Computed values

h-boron nitride, substitutional P impurity at the B site (P<sub>B</sub>)
functional: DD-RSH-CAM
distance from the P atom to its nearest neighbour, N (charge +2): 1.59 Å
displacement of the P atom from the lattice site (charge +2): 0.77 Å
distance from the P atom to its nearest neighbour, N (charge +1): 1.61 Å
displacement of the P atom from the lattice site (charge +1): 0.48 Å
distance from the P atom to its nearest neighbour, N (charge 0): 1.68 Å
displacement of the P atom from the lattice site (charge 0): 0.60 Å